## Si (No. 227), substitutional Au on the Si site at the core of a vacancy-type Frank partial, Burgers vector 1/3⟨111⟩, line along ⟨110⟩, fault plane (111), core structure: 5/7 ring, with every atom fourfold, one defect per 15.4 Å of line
r²SCAN results
distance from Au to its nearest atom (in the bulk, charge 0): 2.42 Å
Löwdin charge of Au (in the bulk, charge 0): 0.69 e
Hirshfeld moment of Au (in the bulk, charge 0): 0.56 μB
relaxation volume (in the bulk, charge 0): 3.2 Å³